Computed values

Crystal; System; Functional; Remark; Water surface coverage [H2O per nm²]
(100) surface of α-PbO2-type (Pbcn) TiO2; Δμw = -1.5 eV relative to an isolated H2O molecule at 0 K, most stable of the terminations sampled; r2SCAN+rVV10; not checked against measurements; 3.7